a-Si4O5N2, reaction Si-N + HCl → Si-Cl + H-N of one molecule with one Si-N bond, at one 1.84 Å bond picked for a low product, with the attacked Si bonded to 3 O and 1 N, and the leaving N to 3 Si at angles of 110° and 142° to the bond, in the product
functional: r²SCAN+rVV10
remark: a learned potential made the glass
Si···N separation of the attacked centre and the leaving atom: 3.62 angstrom
internuclear distance r between the attacked silicon and the chlorine of the attacking molecule: 2.03 angstrom
separation between the incoming molecule's Cl and the transferred H: 2.57 angstrom
N(leaving)–H(transferred) distance: 1.01 angstrom

amorphous Hf2Si2O5N2, reaction Si-N + HCl → Si-Cl + H-N of one molecule with one Si-N bond, at one 1.72 Å bond picked as typical, with the attacked Si bonded to 2 O and 2 N, and the leaving N to 3 Si at angles of 109° and 128° to the bond, with the molecule beside it, before it reacts
functional: r²SCAN+rVV10
remark: a learned potential made the glass; other bonds change too
Si···N separation of the attacked centre and the leaving atom: 1.74 angstrom
internuclear distance r between the attacked silicon and the chlorine of the attacking molecule: 2.89 angstrom
separation between the incoming molecule's Cl and the transferred H: 1.30 angstrom
N(leaving)–H(transferred) distance: 2.38 angstrom